DFT results

Q: What does r2SCAN+rVV10 give for an antipolar Pbca ZrO2 (010) slab in vacuum (5 cation layers) (indexed on a 10.1 × 5.3 × 5.1 Å cell, bare) (remark: not checked against measurements)?
A: The surface energy γ (mean of both faces) is 1.98 J m-2, the E_rel (reference: bulk monoclinic P21/c) is 652.9 meV per cation, the E(parent bulk) − E(monoclinic P21/c bulk) is 21.0 meV per cation and the magnitude of the vacuum-level offset between the two faces is 0.00 eV.

Task: estimate the one-shot HSE06 on r2SCAN+rVV10 orbitals and geometries result for a free-standing (111) film of 5 cation layers cut from monoclinic (P21/c) Hf0.5Zr0.5O2 (Hf and Zr in alternate planes, with 3 HCl taken up on each face per 49 Å² cell) (remark: not checked against measurements).
Answer: surface energy γ (mean of both faces, relative to the crystal and free HCl at 0 K) 0.09 J m-2, formation energy relative to monoclinic P21/c bulk and gas-phase HCl at 0 K 28.2 meV per cation and reaction energy per HCl taken up by the bare film (negative if exothermic) -1.225 eV